Calculated properties

hybrid DFT (HSE06) run on crocoite (CrPbO4) finished: calculated minimum vertical gap between the valence and conduction bands = 2.94 eV, bandgap calculated with spin–orbit coupling (SOC) = 2.76 eV, calculated minimum vertical band gap in the presence of SOC = 2.85 eV; vs experiment: band gap 2.3 eV
DFT (r2SCAN) run on Zn2FeCaH8 (P-3, trigonal) finished: E_f = -0.19 eV per atom
r²SCAN+rVV10 run on C8H30N4O12P4 (P-1, triclinic) finished: formation energy relative to the convex hull = 79 meV atom⁻¹, E_coh = 4.26 eV per atom, ρ = 1.86 g/cm³
r²SCAN+rVV10 run on SrAg2SnSe3S (P1) finished: E_f = -0.82 eV per atom
DFT (r2SCAN) run on Zn3AuPt2Y3 (P-62m, hexagonal) finished: ε_2^inter(3 eV) = 11, ε_2^inter(5 eV) = 6.9
r²SCAN+U run on NbRhCoO6 (P4_2nm, tetragonal) finished: density of states at the Fermi energy = 0.066 per eV per atom
r²SCAN shifted to the HSE06 gap+SOC run on LiKTeCl6 (P312, trigonal) finished: direct-transition absorption onset at α = 1 × 10⁴ cm⁻¹ = 3.44 eV, calculated onset energy in excess of the band gap E_g = 0.00 eV, direct-transition absorption onset at α = 10 × 10⁴ cm⁻¹ = 3.52 eV, direct absorption coefficient at 589 nm = 0.00 per μm, ideal solar cell efficiency for a 0.5 μm thick absorber with direct absorption only = 1.5 %
r²SCAN+rVV10 run on La6AlSb2 (P-62m) finished: average partial charge on lanthanum by Bader partitioning = 0.92 e, average partial charge on aluminum by Bader partitioning = -1.82 e, average partial charge on antimony by Bader partitioning = -1.86 e